AlGa2CrO6 (R3, no. 146), V_{Ga}^0 center (site 2 of 2), 40-atom supercell, referenced to the pure elements; r2SCAN+rVV10; formation energy 6.22 eV
SrRh2SiGe (I4mm), neutral Si vacancy, 25-atom cell, from the pure elements; PBEsol; formation energy 3.42 eV
Ga4P3As (Pm, no. 6), As_{i}^0 center, 32-atom supercell, referenced to the pure elements; SevenNet-l3i5 (machine-learned potential); formation energy 3.00 eV
Zn2Sn3MgO6 (Cm, no. 8), V_{Zn}^0 center (site 2 of 2), 24-atom supercell, referenced to the pure elements; rVV10; formation energy 3.77 eV